Q: What does LDA give for orthorhombic CoFeB2 (Imm2, no. 44)?
A: The average DOS within approximately ±0.2 eV of the Fermi level is 0.504 states/eV per atom and the average v_F is 2.654 10⁵ m/s.

Q: What does HSE06 give for rhombohedral Sc2MgSe (R-3m, no. 166)?
A: The average DOS within approximately ±0.2 eV of the Fermi level is 0.616 states/eV per atom, the average v_F is 4.141 10⁵ m/s, the modulus of rigidity (Hill average) is 29.25 GPa, the Young's modulus (Voigt–Reuss–Hill average) is 75.17 GPa, the C11 is 111.5 GPa and the C12 is 27.35 GPa.

Task: estimate the LDA result for Sc6Sn2O (Fm-3m).
Answer: average DOS within approximately ±0.2 eV of the Fermi level 1.214 states/eV per atom

Q: What does PBEsol give for tetragonal Pt2RhTa (P4/mmm, no. 123)?
A: The average DOS within approximately ±0.2 eV of the Fermi level is 0.270 states/eV per atom, the average v_F is 3.537 10⁵ m/s, the modulus of rigidity (Hill average) is 143.2 GPa, the Young's modulus (Voigt–Reuss–Hill average) is 369.8 GPa, the C11 is 439.7 GPa and the C12 is 226.7 GPa.

Task: estimate the HSE06 result for monoclinic Hg3K6O (C2/m, no. 12).
Answer: average DOS within approximately ±0.2 eV of the Fermi level 0.429 states/eV per atom

Task: estimate the r2SCAN+SOC result for orthorhombic InAl2Ca2 (Immm, no. 71).
Answer: average DOS within approximately ±0.2 eV of the Fermi level 0.558 states/eV per atom

Q: What does LDA+SOC give for trigonal Cd2RaSb2 (P-3m1, no. 164) (at 6 GPa)?
A: The average DOS within approximately ±0.2 eV of the Fermi level is 0.022 states/eV per atom.

Task: estimate the HSE03 result for BaZnGeSi2 (I-4m2).
Answer: average DOS within approximately ±0.2 eV of the Fermi level 0.292 states/eV per atom

Task: estimate the HSE06 result for cubic MgCa (Pm-3m, no. 221) (on the lattice of CaZn).
Answer: average DOS within approximately ±0.2 eV of the Fermi level 0.690 states/eV per atom and average v_F 6.608 10⁵ m/s

Task: estimate the HSE06 result for LaPdSi (I41md).
Answer: average DOS within approximately ±0.2 eV of the Fermi level 0.449 states/eV per atom

Q: What does r2SCAN+rVV10 give for monoclinic CoZr2Si2 (C2/m, no. 12) (-0.8% uniaxial strain along [010])?
A: The average DOS within approximately ±0.2 eV of the Fermi level is 0.666 states/eV per atom, the energy difference ΔE with respect to the unstrained lattice is 0.654 meV per atom and the uniaxial stress σ (positive in tension) is -1.597 GPa.

Task: estimate the r²SCAN result for orthorhombic PdLa (Cmcm, no. 63).
Answer: average DOS within approximately ±0.2 eV of the Fermi level 0.751 states/eV per atom and average v_F 5.096 10⁵ m/s